Calculated properties

* Ga3AsSb2 (space group P3m1), Se substituting for Sb (site 2 of 2), 1 in 8: DFT (PBE) density of states within about 0.4 eV of the Fermi level 0.125 states/eV per atom
* Cd2SeTe (space group P3m1), (11-20) surface, 6.8 Å film: HSE06 hybrid DFT computed band gap 2.43 eV
* ZnSiPAs (space group Cc), Ga substituting for Si, 1 in 8: DFT (PBEsol) substitution energy 0.40 eV
* Cs₂PbSnBr₄Cl₂ (space group #139): r2SCAN meta-GGA hole mass (harmonic mean over directions) 0.129 m_e